Computed values

Tl3VS4 (I-43m) by PBE+U → a 7.689 Å; vs experiment: a = 7.497 Å (cubic)